First-principles data

low-density non-crystalline InGaZnO4 (mass density 5.24 g/cm³), In atom (neighbours O at 2.10, 2.12, 2.13, 2.13 and 2.20 Å; nearest metal Ga at 2.91 Å; 2.89 Å from the defect) at interstitial H (charge +1; as a hydroxyl; nearest metals In at 2.6 Å, In at 2.6 Å, In at 2.9 Å, Ga at 3.1 Å and In at 3.1 Å)
functional: r2SCAN ΔSCF
remark: not checked against measurements; a learned potential made the glass; without the cell's charged background, about 0.2 eV higher per unit of positive charge
In 3d BE shift vs. mean In BE of the defect-free film: 0.32 eV